First-principles data

DFT (PBEsol) run on AlGaO3 (R3, #146) finished: formation energy per atom = -2.44 eV/atom
DFT (PBE) run on CoTiO3 (R-3, #148) (remark: doubtful) finished: formation energy per atom = -2.11 eV/atom; vs measured: formation enthalpy -1207.5 kJ/mol (trigonal, 298 K)